First-principles data

| formula | space group | functional | result |
|---|---|---|---|
| SrIn2N2 | P63/mmc | DFT (r2SCAN) | electron Fröhlich coupling constant 0.312; polaronic binding energy of a conduction electron 19 meV; electron effective mass including polaronic renormalisation 0.12 mₑ; Fröhlich electron-phonon coupling parameter for holes 0.735; hole polaron binding energy 46 meV; mean polar LO phonon energy 61 meV |
| Mg2P2Se6 | R-3 | r²SCAN+rVV10 and r²SCAN | electron Fröhlich coupling constant 0.797; polaronic binding energy of a conduction electron 28 meV; electron effective mass including polaronic renormalisation 0.78 mₑ; Fröhlich electron-phonon coupling parameter for holes 0.954; hole polaron binding energy 33 meV; effective mass of the hole polaron 1.2 mₑ |
| ZnGaAlSe4 | I-4 | DFT (r2SCAN) | electron Fröhlich coupling constant 0.476; polaronic binding energy of a conduction electron 16 meV; electron effective mass including polaronic renormalisation 0.21 mₑ; Fröhlich electron-phonon coupling parameter for holes 1.08; hole polaron binding energy 36 meV; effective mass of the hole polaron 1.2 mₑ |
| Na3InCl6 | P-31c | r²SCAN+rVV10 and r²SCAN | electron Fröhlich coupling constant 3.71; polaronic binding energy of a conduction electron 114 meV; electron effective mass including polaronic renormalisation 1.7 mₑ; mean polar LO phonon energy 29 meV |